Compound; Symmetry; Case; Functional; Result
chalcopyrite cadmium tin arsenide (110) surface; -; 6.5 Å thick; r²SCAN; "nearest-neighbor distance averaged over all atoms 2.598 angstrom; vertical distance between the film's topmost and bottommost nuclei 5.051 angstrom; separation of the closest pair of atoms 2.524 angstrom"
AuGa; -; film, in (001) orientation,, approximately 10 Å thick, with Sn on the outermost Ga sites; GGA-PBE; "nearest-neighbor distance averaged over all atoms 2.669 angstrom; out-of-plane distance between the outermost atoms 9.322 angstrom; first-neighbor distance from a substitutional site to the film's host atoms 2.856 angstrom"
FeCoB2; Pmn21; (100) surface, 7.5 Å film; GGA-PBEsol; "nearest-neighbor distance averaged over all atoms 1.924 angstrom; vertical distance between the film's topmost and bottommost nuclei 5.902 angstrom; separation of the closest pair of atoms 1.787 angstrom"
ordered Hg0.5Zn0.5S0.5Se0.5 (11-20) surface; P3m1; 4.0 Å thick; GGA-PBEsol; "nearest-neighbor distance averaged over all atoms 2.337 angstrom; vertical distance between the film's topmost and bottommost nuclei 2.807 angstrom; separation of the closest pair of atoms 2.243 angstrom"
ordered Hf0.5Zr0.5N (11-20) surface; P-6m2; 6.3 Å thick; GGA-PBE; "nearest-neighbor distance averaged over all atoms 2.138 angstrom; vertical distance between the film's topmost and bottommost nuclei 4.742 angstrom; separation of the closest pair of atoms 2.065 angstrom"
cubic zinc selenide (110) surface; -; 14.2 Å thick; GGA-PBE; "nearest-neighbor distance averaged over all atoms 2.448 angstrom; vertical distance between the film's topmost and bottommost nuclei 12.48 angstrom; separation of the closest pair of atoms 2.412 angstrom"
ordered CoP0.5As0.5 (010) surface; Pmn2_1; 15.6 Å thick; GGA-PBEsol; "nearest-neighbor distance averaged over all atoms 2.235 angstrom; vertical distance between the film's topmost and bottommost nuclei 14.95 angstrom; separation of the closest pair of atoms 2.172 angstrom"
tetragonal zirconium dioxide (100) surface; -; 5.4 Å thick; GGA-PBEsol; "nearest-neighbor distance averaged over all atoms 2.060 angstrom; vertical distance between the film's topmost and bottommost nuclei 3.812 angstrom; separation of the closest pair of atoms 2.037 angstrom"
Co2PtCu (110) surface; Pmmm; 4.2 Å thick; GGA-PBEsol; "nearest-neighbor distance averaged over all atoms 2.450 angstrom; vertical distance between the film's topmost and bottommost nuclei 2.254 angstrom; separation of the closest pair of atoms 2.372 angstrom"
LaSbOSe2 (100) surface; P4/nmm; 6.1 Å thick; GGA-PBE; "nearest-neighbor distance averaged over all atoms 2.521 angstrom; vertical distance between the film's topmost and bottommost nuclei 4.020 angstrom; separation of the closest pair of atoms 2.287 angstrom"
TlIn2I3; -; ultrathin sheet; GGA-PBE; "nearest-neighbor distance averaged over all atoms 3.266 angstrom; out-of-plane distance between the outermost atoms 3.438 angstrom; lattice parameter a 7.027 angstrom; b lattice parameter 21.05 angstrom; mean interatomic distance between indium and its 5 nearest neighbouring atoms 3.457 angstrom; mean interatomic distance between thallium and its 5 nearest neighbouring atoms 3.482 angstrom"
MgCdZn4O6 (010) surface; Cm; 10.0 Å thick; GGA-PBE; "nearest-neighbor distance averaged over all atoms 1.967 angstrom; vertical distance between the film's topmost and bottommost nuclei 8.853 angstrom; separation of the closest pair of atoms 1.871 angstrom"
Pb3C2Ge (11-20) surface; P3m1; 5.9 Å thick; GGA-PBEsol; "nearest-neighbor distance averaged over all atoms 2.178 angstrom; vertical distance between the film's topmost and bottommost nuclei 5.318 angstrom; separation of the closest pair of atoms 1.291 angstrom"
cubic Mo4GaSe8 (001) surface; -; 5.1 Å thick; GGA-PBEsol; "nearest-neighbor distance averaged over all atoms 2.436 angstrom; vertical distance between the film's topmost and bottommost nuclei 3.057 angstrom; separation of the closest pair of atoms 2.432 angstrom"
ordered Cd0.4Hg0.2Zn0.4S (11-20) surface; R3m; 8.0 Å thick; r²SCAN; "nearest-neighbor distance averaged over all atoms 2.385 angstrom; vertical distance between the film's topmost and bottommost nuclei 6.819 angstrom; separation of the closest pair of atoms 2.253 angstrom"
Mg2PCl; P3m1; (11-20) surface, 7.9 Å film; GGA-PBE; "nearest-neighbor distance averaged over all atoms 2.482 angstrom; vertical distance between the film's topmost and bottommost nuclei 6.981 angstrom; separation of the closest pair of atoms 2.448 angstrom"
AgTiGe; -; (10-10) film, about 12 Å thick (on the ordered crystal's own axes), with Zn for the outermost Ag; GGA-PBE; "nearest-neighbor distance averaged over all atoms 2.637 angstrom; out-of-plane distance between the outermost atoms 10.10 angstrom; first-neighbor distance from a substitutional site to the film's host atoms 2.750 angstrom"
ruthenium (Ru); Fm-3m; (311) surface plane, 11.5 Å thick; GGA-PBE; "nearest-neighbor distance averaged over all atoms 2.610 angstrom; vertical distance between the film's topmost and bottommost nuclei 10.02 angstrom; separation of the closest pair of atoms 2.558 angstrom"
ordered PbS0.6Se0.4 (11-20) surface; R-3m; 6.3 Å thick; r²SCAN; "nearest-neighbor distance averaged over all atoms 2.756 angstrom; vertical distance between the film's topmost and bottommost nuclei 4.221 angstrom; separation of the closest pair of atoms 2.583 angstrom"
Fe2Ni; P-3m1; (0001) surface, 9.8 Å film; GGA-PBE; "nearest-neighbor distance averaged over all atoms 2.392 angstrom; vertical distance between the film's topmost and bottommost nuclei 8.787 angstrom; separation of the closest pair of atoms 2.319 angstrom"
Fe3CoB2 (110) surface; Fmm2; 3.6 Å thick; GGA-PBE; "nearest-neighbor distance averaged over all atoms 1.991 angstrom; vertical distance between the film's topmost and bottommost nuclei 2.585 angstrom; separation of the closest pair of atoms 1.823 angstrom"
ScZnAlO4 (11-20) surface; R3m; 8.0 Å thick; DFT-LDA; "nearest-neighbor distance averaged over all atoms 1.875 angstrom; vertical distance between the film's topmost and bottommost nuclei 6.599 angstrom; separation of the closest pair of atoms 1.768 angstrom"
bcc Fe; Im-3m; (001) surface, 8.4 Å film; GGA-PBEsol; "nearest-neighbor distance averaged over all atoms 2.426 angstrom; vertical distance between the film's topmost and bottommost nuclei 7.056 angstrom; separation of the closest pair of atoms 2.422 angstrom"
ZrNiSi2 (100) surface; Pmn2_1; 9.6 Å thick; GGA-PBEsol; "nearest-neighbor distance averaged over all atoms 2.416 angstrom; vertical distance between the film's topmost and bottommost nuclei 7.966 angstrom; separation of the closest pair of atoms 2.275 angstrom"